Calculated properties

When ScInN2 (space group Pmmn) (-1% uniaxial strain along [001]) is calculated with PET-OMAD-S (machine-learned potential), the E(ε) − E(0) is 1.093 meV/atom and the uniaxial stress (tension positive) is -2.933 GPa.
When chalcopyrite-type GeP₂Zn ((001) biaxial strain, ε = +3.6%) is calculated with DFT-r2SCAN, the E(ε) − E(0) is 20.55 meV/atom and the mean biaxial stress (tension positive) is 4.405 GPa.
When GaIn₃S₃Se (space group Pm) ((001) biaxial strain, ε = -2%) is calculated with DFT-PBEsol (remark: doubtful: it relaxed to a cell whose proportions differ from the given one's by over 8%), the E(ε) − E(0) is 3.772 meV/atom and the mean biaxial stress (tension positive) is -1.368 GPa.
We ran PET-OMat-S (machine-learned potential) on CSi₆Sn₃ (space group Imm2) ((001) biaxial strain, ε = +1%) and found that its E(ε) − E(0) is 1.630 meV/atom and its mean biaxial stress (tension positive) is 1.191 GPa.
When Cu2ZnSiS4 (space group Pc) (+1.5% biaxial strain in the (001) plane) is calculated with DFT-PBEsol, the E(ε) − E(0) is 3.952 meV/atom and the mean biaxial stress (tension positive) is 2.388 GPa.
We ran DFT-r2SCAN on Ge₁₂Si₃Sn (space group P3m1) ((0001) biaxial strain, ε = -3%) and found that its E(ε) − E(0) is 23.75 meV/atom and its mean biaxial stress (tension positive) is -5.945 GPa.
We ran DFT-r2SCAN on AsGa₆P₂Sb₃ (space group P3m1) (+3.6% uniaxial deformation along [0001], cell otherwise fixed) and found that its E(ε) − E(0) is 12.77 meV/atom and its uniaxial stress (tension positive) is 4.448 GPa.
We ran PET-OMAD-S (machine-learned potential) on Hf₂N₂Ti (space group R-3m) (+2.25% shear, axes [0001] and [1-100]) and found that its E(ε) − E(0) is 2.496 meV/atom and its σ_shear is 2.814 GPa.